DFT (r2SCAN) gives Tb₃GaO₆ in No. 36 a lattice thermal conductivity κa at 300 K from r2SCAN BTE calculations of 5.43 W/m·K, a κL along b at 300 K (r2SCAN, phonon BTE) of 4.67 W/m·K, a lattice thermal conductivity κL in the c direction at 300 K from the phonon BTE with the r2SCAN functional of 7.21 W/m·K, a Λ50 at 300 K (phonon BTE, r2SCAN) of 70.4 nm, a r2SCAN-BTE orientationally averaged lattice thermal conductivity at 300 K in the isotopically pure limit of 5.77 W/m·K and a Γ_4ph/Γ_total of heat-carrying phonons at 300 K (r2SCAN, BTE) of 5.0 %.
r²SCAN+rVV10 predicts that wurtzite-derived zinc silicon nitride has a lattice thermal conductivity κa at 300 K from r2SCAN BTE calculations of 53.16 W/m·K, a κL along b at 300 K (r2SCAN, phonon BTE) of 55.80 W/m·K, a lattice thermal conductivity κL in the c direction at 300 K from the phonon BTE with the r2SCAN functional of 63.71 W/m·K, a Λ50 at 300 K (phonon BTE, r2SCAN) of 759.8 nm, a r2SCAN-BTE orientationally averaged lattice thermal conductivity at 300 K in the isotopically pure limit of 59.65 W/m·K and a Γ_4ph/Γ_total of heat-carrying phonons at 300 K (r2SCAN, BTE) of 3.6 %.
DFT (r2SCAN) gives LaPN2 in C2/c a lattice thermal conductivity κa at 300 K from r2SCAN BTE calculations of 5.23 W/m·K, a κL along b at 300 K (r2SCAN, phonon BTE) of 4.20 W/m·K, a lattice thermal conductivity κL in the c direction at 300 K from the phonon BTE with the r2SCAN functional of 5.94 W/m·K, a Λ50 at 300 K (phonon BTE, r2SCAN) of 26.5 nm, a r2SCAN-BTE orientationally averaged lattice thermal conductivity at 300 K in the isotopically pure limit of 4.85 W/m·K and a Γ_4ph/Γ_total of heat-carrying phonons at 300 K (r2SCAN, BTE) of 21.5 %.
r²SCAN+rVV10 gives Ba2ZnAs2 in Ibam a lattice thermal conductivity κa at 300 K from r2SCAN BTE calculations of 1.58 W/m·K, a κL along b at 300 K (r2SCAN, phonon BTE) of 1.30 W/m·K, a lattice thermal conductivity κL in the c direction at 300 K from the phonon BTE with the r2SCAN functional of 2.02 W/m·K, a Λ50 at 300 K (phonon BTE, r2SCAN) of 23.1 nm, a r2SCAN-BTE orientationally averaged lattice thermal conductivity at 300 K in the isotopically pure limit of 1.64 W/m·K and a Γ_4ph/Γ_total of heat-carrying phonons at 300 K (r2SCAN, BTE) of 5.5 %.
DFT (r2SCAN) gives MgGa₂Te₄ in No. 82 a lattice thermal conductivity κa at 300 K from r2SCAN BTE calculations of 3.92 W/m·K, a κL along b at 300 K (r2SCAN, phonon BTE) of 3.92 W/m·K, a lattice thermal conductivity κL in the c direction at 300 K from the phonon BTE with the r2SCAN functional of 5.55 W/m·K, a Λ50 at 300 K (phonon BTE, r2SCAN) of 82.1 nm, a r2SCAN-BTE orientationally averaged lattice thermal conductivity at 300 K in the isotopically pure limit of 4.57 W/m·K and a Γ_4ph/Γ_total of heat-carrying phonons at 300 K (r2SCAN, BTE) of 8.5 %.
DFT (r2SCAN) predicts that Ga2AlN3 in Imm2 has a lattice thermal conductivity κa at 300 K from r2SCAN BTE calculations of 149.86 W/m·K, a κL along b at 300 K (r2SCAN, phonon BTE) of 114.26 W/m·K, a lattice thermal conductivity κL in the c direction at 300 K from the phonon BTE with the r2SCAN functional of 116.96 W/m·K, a Λ50 at 300 K (phonon BTE, r2SCAN) of 376.7 nm, a r2SCAN-BTE orientationally averaged lattice thermal conductivity at 300 K in the isotopically pure limit of 137.05 W/m·K and a Γ_4ph/Γ_total of heat-carrying phonons at 300 K (r2SCAN, BTE) of 2.5 %.
r²SCAN+rVV10 gives PbLu₂Te₄ in No. 10 a lattice thermal conductivity κa at 300 K from r2SCAN BTE calculations of 1.49 W/m·K, a κL along b at 300 K (r2SCAN, phonon BTE) of 1.90 W/m·K, a lattice thermal conductivity κL in the c direction at 300 K from the phonon BTE with the r2SCAN functional of 1.29 W/m·K, a Λ50 at 300 K (phonon BTE, r2SCAN) of 20.4 nm, a r2SCAN-BTE orientationally averaged lattice thermal conductivity at 300 K in the isotopically pure limit of 1.52 W/m·K and a Γ_4ph/Γ_total of heat-carrying phonons at 300 K (r2SCAN, BTE) of 9.6 %.
DFT (r2SCAN) gives ZrSi₂O₆ in No. 15 a lattice thermal conductivity κa at 300 K from r2SCAN BTE calculations of 8.07 W/m·K, a κL along b at 300 K (r2SCAN, phonon BTE) of 8.11 W/m·K, a lattice thermal conductivity κL in the c direction at 300 K from the phonon BTE with the r2SCAN functional of 12.19 W/m·K, a Λ50 at 300 K (phonon BTE, r2SCAN) of 41.1 nm, a r2SCAN-BTE orientationally averaged lattice thermal conductivity at 300 K in the isotopically pure limit of 9.31 W/m·K and a Γ_4ph/Γ_total of heat-carrying phonons at 300 K (r2SCAN, BTE) of 13.6 %.